DFT results

CaCN2 [R-3m, No. 166]; optB88-vdW; lowest ω_opt(Γ) (< 0 if imaginary) 256.2 cm⁻¹
AlB3P4 [Imm2]; PBE+D3(BJ); V/N 16.8 A^3/atom